First-principles data

Compound  Symmetry  System  Method  Remark  Result
wurtzite ZnO  P63mc  Ir_Zn center, charge 0, spin 3/2, about C3v symmetry, nucleus: O with 4 Zn at 1.96 to 1.98 Å, 4.94 Å from the atom with the most spin, mean of 3 alike  HSE06 hybrid DFT  -  smallest-magnitude principal value of the ¹⁷O hyperfine tensor -0.78 MHz; ¹⁷O principal hyperfine coupling constant (middle by magnitude) -0.79 MHz; largest-magnitude principal value of the ¹⁷O hyperfine tensor -1.29 MHz; A_iso^core(¹⁷O) 0.06 MHz
wet-chemical oxidation of the Ge-Si bond in SiGe (Ge(SiH3)2(OH)-SiH3 cluster) by F⁻-containing aqueous H2O2  -  3 further explicit waters, etchant at 1 mol/L, its parts already together, multistep oxidation  PBE0-D3(BJ)/SMD//B3LYP-D4  this method missed its lab check  Gibbs energy of the fourth intermediate relative to the separated reactants (with the bond broken and nothing in its place, 25 °C) 42.3 kJ/mol; Gibbs energy of the fifth transition state relative to the separated reactants (Ge-O forms, O-O breaks and 3 H transfers, 25 °C) 65.2 kJ/mol; ΔG of the product complex vs. separated reactants (25 °C) -403.4 kJ/mol